Simulation summary

* Si_P-doped InAlP2 (P-4m2) at 1.56% site fraction, 3.4×10²⁰ Si/cm³, non-SOC calculation, ordered alloy host at its undoped r2SCAN lattice constants, periodic neutral impurity array: LAK on r2SCAN geometries (remark: not checked against measurements) rms hole–defect scattering matrix element of the dopant multiplied by supercell volume Ω, for q = 0.48 Å⁻¹ at 0.17 eV from the valence band maximum 180 eV Å³
* Si(100)-(2×1), with one Cl on each dimer atom, etch step (*Ge)(*Si)SiCl2 + Cl(g) → (*Ge)SiCl3 + *Si• (Cl• breaking the Si-Si back bond; once the site has reacted with 1 Cl2; Ge in place of one of the site's Si neighbours), 1.18 nm² cell: r2SCAN+rVV10 (remark: includes the strain of a crowded layer; other bonds change too; without the halogen atom's spin-orbit coupling) zero-point vibrational energy (ZPVE) contribution to the reaction energy from isolated reactants to product 0.05 eV
* Ti2AlN (P63/mmc), vacancy-assisted Ge migration, on the Al sublattice, in a pair with one Al vacancy: optB86b-vdW on r2SCAN geometries (remark: the same calculation in r2SCAN missed its lab check) extrinsic diffusion activation energy (fixed vacancy concentration) 0.57 eV
* amorphous In-Ga-Zn oxide (In:Ga:Zn = 1:2:1), O atom (bonded to 1 In and 2 Ga at 1.81 to 2.13 Å), defect-free, quenched sample 5: HSE06 on r2SCAN geometries (remark: such values missed their lab check; a learned potential made the glass) ¹⁷O C_Q 4.42 MHz
* monoclinic cobalt monogermanide: TASK (remark: not checked against measurements) A_FS (sum of spin-up and spin-down) 25.6 Å⁻², ⟨v_F⟩ 4.97 ×10⁵ m/s, electronic density of states at the Fermi energy, N(E_F) 0.471 states/(eV atom)
* OsAl (Pm-3m), Mo_Os: RPBE on r2SCAN geometries (remark: not checked against measurements) heat of solution of molybdenum (references: bulk Mo and bulk Os) 0.76 eV
* clean (10-10) surface of AlN, Si atom (in H7NSi3; bonded to 3 H and N) of reacted trisilylamine (split into H7NSi3 (on N) and 2 × H (on Al)), surface coverage 1.08 nm⁻²: HSE06 ΔSCF on r2SCAN+rVV10 geometries (remark: not checked against measurements; other products may be lower) Si 2p3/2 binding energy shift relative to Si bonded to 3 H and N in gas-phase SiH3(NSi2H6) -0.85 eV
* the gas-phase ion-pair formation e⁻ + ScCp2Br → ScCpBr⁺ + Cp⁻ + e⁻: r2SCAN-D4//ωB97X-D3(BJ) (remark: not checked against measurements) thermochemical reaction threshold ΔE(0 K) 8.39 eV